DFT results

According to DFT (PBEsol), HfO2 (Pca2₁) ((101) orientation, -2% biaxial strain, uniform P reversal, SA pathway (O across the cation planes) via Pbcm) (remark: not checked against measurements) has a switching barrier of 149.1 meV per formula unit and a spontaneous polarization (half the charge switched along c) of 66.5 μC/cm².

According to r2SCAN meta-GGA, the tin–vacancy pair (V_Si–Sn_Si) in silicon (overall spin moment 2 μB when the defect charge is 0, 1 μB when it is -1) (remark: it has rearranged away from the named sites; the spin is unsure) has a mass-weighted displacement ΔQ between the charge states (0/-1) of 0.60 amu^½ Å and a largest displacement of an atom between the charge states (0/-1) of 0.04 Å.

At the r²SCAN+rVV10 level, the band of the symmetric N-H stretch of weakly hydrogen-bonded NH2 bonded to Si (2 modes per cell) at the reacting site before the step N-H* + SiMe2(NMe2)2 → N-SiMe2(NMe2)* + HNMe2 on (0001)-oriented β-Si3N4 with 6.0 NH2 and 6.0 NH surface species per nm² (slab model with a cell area of 1.5 nm²) shows a mean length of the stretching bonds of 1.011 Å, a Cartesian force constant between the bond's two atoms (along the bond) of 41.8 eV/Å² and a hydrogen-bond length from H to N of 2.24 Å.

At the rev-vdW-DF2 level, an ordered monolayer of the phosphonic acid C18H39O3P (R-PO(OH)2 → RPO3H* + H*, R = octadecyl, H* on a surface anion) on bare α-Al2O3(0001) (remark: not checked against measurements; a small difference, which magnifies errors; at one density or more, protons moved, so the layer isn't quite the equation's product; at one density or more, includes a rearrangement of the surface) shows a reaction energy per added molecule (on going from 2.56 to 3.41 per nm², negative if favourable) of -2.9 eV and a reaction energy per added molecule (on going from 3.41 to 5.11 per nm², negative if favourable) of -4.3 eV.

According to B2GP-PLYP-D3(BJ)//ωB97X-D3(BJ), the gas-phase dissociative electron attachment e⁻ + GaH(NMe2)2 → GaH(NMe2)⁻ + NMe2 (remark: not checked against measurements) has a thermochemical threshold energy at 0 K of 2.01 eV.

According to r²SCAN+rVV10//rev-vdW-DF2, the reaction Ni(cyclo[C(CHCH3)CHCHCHCH])* → Ni* + cyclo[C(CHCH3)CHCHCHCH]* on Ni(111) (remark: the same calculation in rev-vdW-DF2 missed its lab check) has an activation barrier from the adsorbed reactant of 0.29 eV.

According to HISS + one-dimensional multiphonon theory with HSE06 coupling, Al on Zr's site in monoclinic ZrO2 (space group P21/c) (net spin 2 μB at charge +1 and 1 μB at charge 0) (remark: the same atoms are lower as another defect; the host also self-traps holes; such values missed their lab check badly, and real capture can be far faster) has a direct multiphonon capture cross-section at 300 K (hole capture at charge 0) of 8.6e-15 cm².

At the ωB97M-V//ωB97X-D3(BJ) level, the gas-phase dissociative electron attachment e⁻ + HfMe(NMe2)2 → Hf(NMe2)2 + CH3⁻ (remark: not checked against measurements) shows a thermochemical threshold energy at 0 K of 2.86 eV.

At the PBEsol + Landauer transport level, Sn at the (10-12)[1-210] symmetric tilt grain boundary in hcp Ru (substituting for Ru, 5.84 solute atoms per nm²) (remark: the same calculation in r2SCAN missed its lab check on pure metals' clean boundaries; may not be converged) shows a specific resistance added to the clean boundary's of 0.288 fΩ m², a specific resistance of 0.832 fΩ m², a mean electron reflection probability of 59.0 % and a Landauer conductance per area of 0.7095 ×10¹⁵ S/m².

According to PBE0-D3(BJ), the gas-phase reaction Se(tBu)2 → SeH(tBu) + Me2C=CH2 (remark: not checked against measurements) has an activation enthalpy at 298 K (one step) of 203.6 kJ/mol and an activation entropy at 298 K and 1 bar (one step) of 31 J/(mol K).

According to B2GP-PLYP-D3(BJ)//ωB97X-D3(BJ), the gas-phase dissociation CF3CH=CHCF3 → CF3CHCCF3 + H (parent molecule: (E)-1,1,1,4,4,4-hexafluoro-2-butene) (remark: not checked against measurements) has a bond dissociation energy at 0 K of 4.87 eV.

According to r2SCAN meta-GGA, platinum in place of an tantalum atom in amorphous Ta36Si14N50 (averaged over the different sites) (remark: a learned potential made the glass) has a Bader charge of Pt of -0.06 e, a Bader volume of Pt of 17.4 Å³, a magnetic moment of Pt of 0.0 μB and a distance from Pt to its nearest atom of 2.06 Å.

At the a collision-limit estimate on PBE0-D3(BJ) level, the gas-phase reaction TiCl4(SMe2) → TiCl4 + Me2S (remark: not checked against measurements) shows a log10 of an upper bound on the high-pressure rate constant in s⁻¹ (200 °C) of 11.9 and a log10 of an upper bound on the high-pressure rate constant in s⁻¹ (300 °C) of 13.0.

At the r2SCAN meta-GGA level, a Si dangling bond (backed by three Si, a model of the Pb1 centre) near the interface of Si(001)/SiO2 interface, model 2 (1.1 Å into the Si from interface 2, total charge +1, reaction: Si-H + H in a bond of the channel → bare Si + H2) (remark: one path at one site in one model; the same calculation in HSE06 missed its lab check) shows a forward barrier of 0.87 eV, a reverse barrier of 0.51 eV and a reaction energy (final less initial state) of 0.37 eV.

At the DFT (PBEsol) level, the Si monovacancy on C49 TiSi2(110) with Si termination (outermost atoms shifted to the lowest-energy configuration found without enlarging the as-cut cell) (remark: the same calculation in r2SCAN missed its lab check on pure metals' adatoms; this form of the face wouldn't be stable in equilibrium) shows a migration barrier (along [001]) of 0.69 eV and a migration barrier counted from the lowest metastable state on its path (along [001]) of 0.49 eV.

According to r2SCAN meta-GGA, an added K atom in a-Al2O3 (charge state +1, averaged over cells) (remark: not checked against measurements; a learned potential made the glass; a lower path may be missing) has a barrier to migrate 10 Å from its lowest site of 4.10 eV.